MACE-MPA-0 (machine-learned potential) run on monoclinic Ca4 O5 Sr1 (C2/m, monoclinic), under biaxial strain of -0.8% in the (001) plane finished: strain-induced change in total energy = 1.336 meV per atom, direction-averaged in-plane stress σ_ip (positive for tension) = -1.837 GPa